First-principles data

With r2SCAN, we obtain for NbRhGe in Pnma, No. 62 a 4p orbital population per Ge atom (occupied states) of 2.9 and an occupied Ge 4p band center relative to the Fermi level of -4.01 eV. Calculations on KCuPuS<sub>3</sub> in Cmcm, No. 63 with r2SCAN yield a 3p orbital population per K atom (occupied states) of 6.0, an occupied K 3p band centre relative to the VBM of -13.77 eV, a 3d orbital population per Cu atom (occupied states) of 9.6, an occupied Cu 3d band centre relative to the VBM of -2.20 eV, a 6d orbital population per Pu atom (occupied states) of 2.5 and a 5f orbital population per Pu atom (occupied states) of 5.1. With r²SCAN+rVV10, we obtain for GaSBr<sub>7</sub> in Pc, No. 7 a 4s orbital population per Ga atom (occupied states) of 0.9, an occupied Ga 4s band centre relative to the VBM of -7.00 eV, a 4p orbital population per Ga atom (occupied states) of 1.6, a 3p orbital population per S atom (occupied states) of 3.5, a 4p orbital population per Br atom (occupied states) of 5.2 and an occupied Br 4p band centre relative to the VBM of -1.49 eV. Calculations on HfV<sub>4</sub>Mn<sub>5</sub> in P4/mmm, No. 123 with r2SCAN yield a 5d orbital population per Hf atom (occupied states) of 3.3, an occupied Hf 5d band center relative to the Fermi level of -1.99 eV, a 3d orbital population per V atom (occupied states) of 3.9, an occupied V 3d band center relative to the Fermi level of -1.81 eV, a 3d orbital population per Mn atom (occupied states) of 5.8 and an occupied Mn 3d band center relative to the Fermi level of -2.45 eV. With r2SCAN, we obtain for tetragonal YNbO4 in I41/a a 4d orbital population per Y atom (occupied states) of 1.1, an occupied Y 4d band centre relative to the VBM of -2.85 eV, a 4d orbital population per Nb atom (occupied states) of 2.6, an occupied Nb 4d band centre relative to the VBM of -3.36 eV, a 2p orbital population per O atom (occupied states) of 4.9 and an occupied O 2p band centre relative to the VBM of -2.10 eV. Calculations on Sc<sub>3</sub>GaC in Pm-3m, No. 221 with r2SCAN yield a 2p orbital population per C atom (occupied states) of 3.5 and an occupied C 2p band center relative to the Fermi level of -2.45 eV. With r²SCAN+rVV10, we obtain for C<sub>9</sub>H<sub>11</sub>BrN<sub>2</sub>O<sub>4</sub> in P2<sub>1</sub>, No. 4 a 2p orbital population per C atom (occupied states) of 2.7, an occupied C 2p band centre relative to the VBM of -4.33 eV, a 1s orbital population per H atom (occupied states) of 0.6, an occupied H 1s band centre relative to the VBM of -5.51 eV, a 2p orbital population per O atom (occupied states) of 4.5 and an occupied O 2p band centre relative to the VBM of -3.28 eV. Calculations on Sr<sub>2</sub>CaRh<sub>4</sub>Sb<sub>3</sub> in P-4m2, No. 115 with r2SCAN yield a 4d orbital population per Rh atom (occupied states) of 8.7, an occupied Rh 4d band center relative to the Fermi level of -2.28 eV, a 5s orbital population per Sb atom (occupied states) of 1.6, an occupied Sb 5s band center relative to the Fermi level of -10.06 eV, a 5p orbital population per Sb atom (occupied states) of 3.7 and an occupied Sb 5p band center relative to the Fermi level of -3.54 eV. With r2SCAN, we obtain for CuZnP in P3m1, No. 156 a 3d orbital population per Cu atom (occupied states) of 9.7, an occupied Cu 3d band center relative to the Fermi level of -3.72 eV, a 3d orbital population per Zn atom (occupied states) of 10, an occupied Zn 3d band center relative to the Fermi level of -8.12 eV, a 3p orbital population per P atom (occupied states) of 4.5 and an occupied P 3p band center relative to the Fermi level of -4.21 eV. With r²SCAN+U, we obtain for K<sub>2</sub>CuP<sub>2</sub>O<sub>7</sub> in Pnma, No. 62 a 2p orbital population per O atom (occupied states) of 5.1 and an occupied O 2p band centre relative to the VBM of -2.75 eV. With r2SCAN, we obtain for Ba<sub>2</sub>AlIr<sub>3</sub>O<sub>12</sub> in R-3m, No. 166 a 2p orbital population per O atom (occupied states) of 4.9 and an occupied O 2p band center relative to the Fermi level of -3.74 eV. With r²SCAN+rVV10, we obtain for V<sub>2</sub>MoSe<sub>2</sub>S<sub>4</sub> in P3m1, No. 156 a 3p orbital population per S atom (occupied states) of 4.4 and an occupied S 3p band center relative to the Fermi level of -3.45 eV. With r²SCAN+rVV10, we obtain for antifluorite Rb<sub>2</sub>O a 4p orbital population per Rb atom (occupied states) of 6.0, an occupied Rb 4p band centre relative to the VBM of -11.06 eV, a 2p orbital population per O atom (occupied states) of 5.4 and an occupied O 2p band centre relative to the VBM of -0.32 eV. With r²SCAN+rVV10, we obtain for CaCoSi in P4/nmm, No. 129 a 3d orbital population per Co atom (occupied states) of 8.1, an occupied Co 3d band center relative to the Fermi level of -2.01 eV, a 3p orbital population per Si atom (occupied states) of 3.4 and an occupied Si 3p band center relative to the Fermi level of -3.09 eV. With r2SCAN, we obtain for La<sub>2</sub>VZnN in P4/mmm, No. 123 a 3d orbital population per Zn atom (occupied states) of 9.9, an occupied Zn 3d band center relative to the Fermi level of -7.08 eV, a 2p orbital population per N atom (occupied states) of 4.0 and an occupied N 2p band center relative to the Fermi level of -3.88 eV. With r²SCAN+rVV10, we obtain for Sr<sub>6</sub>Ge<sub>2</sub>NF in Fm-3m, No. 225 a 4s orbital population per Ge atom (occupied states) of 1.7, an occupied Ge 4s band centre relative to the VBM of -7.44 eV, a 4p orbital population per Ge atom (occupied states) of 4.3, an occupied Ge 4p band centre relative to the VBM of -1.27 eV, a 2p orbital population per N atom (occupied states) of 4.9 and an occupied N 2p band centre relative to the VBM of -2.65 eV.